DFT results

When an O atom (bonded to 1 In and 2 Ga; 3.72 Å from the defect) at an O vacancy (charge +2; the missing O was bonded to 1 In, 1 Ga and 1 Zn; nearest metals Zn at 2.3 Å, In at 3.3 Å, Ga at 3.3 Å and In at 3.6 Å) in amorphous InGaZnO$_{4}$ with a low mass density of 4.75 g cm⁻³ is calculated with LAK on r2SCAN geometries (remark: such values missed their lab check; a learned potential made the glass), the NQCC C_Q for ¹⁷O is 4.98 MHz.